crystal & space group & case & theory & remark & result & observed \\
\hline
rock-salt NaCl & Fm-3m & - & DFT (LDA) & - & calculated band gap 4.8 eV & band gap 8.8 eV (single crystal, approximate, from Wannier-Mott exciton series limit) \\
Sn$_{3}$Ge$_{5}$ & I$\bar{4}$2m & - & hybrid DFT (HSE06) & doubtful: the cell and its end members may not have kept one structure & energy of mixing from Sn and Ge in the I41/amd structure 36.55 meV/atom & - \\
LaInSeS & Pm & - & MACE-MPA-0 (machine-learned potential) & - & shear modulus (Hill average) 21.37 GPa; Young's modulus (Hill average) 55.05 GPa; Poisson's ratio (Hill average) 0.288; longitudinal speed of sound in a polycrystal 3.509 km/s; transverse speed of sound in a polycrystal 1.915 km/s; elastic Debye temperature 214.7 K & - \\
Cu2Sb-type manganese aluminum germanide & P4/nmm & -1% uniaxial strain along [001] & PBEsol+DMFT & - & largest lasting moment of a d shell in the paramagnet 2.073 μB; largest instantaneous moment of a d shell 2.658 μB & - \\
InAlSe$_{3}$ & C2/m & at 1.5 GPa & HSE06+D3(BJ) & without LO-TO splitting & top optical phonon 411 cm⁻¹ & - \\
Ti3CO8 & P1 & - & hybrid DFT (HSE06) & - & volume 19 Å³ per atom & - \\
PH4Br & P4/nmm & +3% shear strain between [100] and [001] & r2SCAN+D3(BJ) & without LO-TO splitting & top optical phonon 2478 cm⁻¹ & - \\
Fr$_{2}$WOCl$_{5}$ & I4mm & +1% biaxial strain in the (001) plane & DFT-PBEsol & without LO-TO splitting & top optical phonon 950 cm⁻¹ & - \\
W$_{8}$NbMo & P$\bar{1}$ & -1.5% biaxial strain in the (001) plane & PET-OMAD-S (machine-learned potential) & without LO-TO splitting & top optical phonon 253 cm⁻¹ & - \\
MgGeS$_{2}$ & P6$_{3}$mc & - & DSH & - & calculated band gap 2.3 eV & - \\
PdAl & Pmmn & - & DFT-PBEsol & - & lowest optical phonon at the zone centre (negative if imaginary) 95.76 cm⁻¹ & - \\
Mg$_{6}$NPSb$_{2}$ & Fm$\bar{3}$m & on the lattice of Mg6NPBi2 & DD-r2SCANH & - & calculated smallest direct gap 1.403 eV & - \\